r2SCAN gives orthorhombic AuInS3Sn (space group Cmcm, no. 63) a nearest neighbours (Au–S) of 2.34 Å, a nearest neighbours (In–S) of 2.63 Å and a nearest neighbours (Sn–S) of 2.66 Å.

r2SCAN predicts that orthorhombic Al4LaRh2Sr (space group Amm2, no. 38) has a states at the Fermi level per eV per atom of its element (Sr 4d) of 0.32, a states at the Fermi level per eV per atom of its element (La 5d) of 0.64, a states at the Fermi level per eV per atom of its element (La 4f) of 0.075, a states at the Fermi level per eV per atom of its element (Rh 4d) of 0.34 and a states at the Fermi level per eV per atom of its element (Al 3p) of 0.38.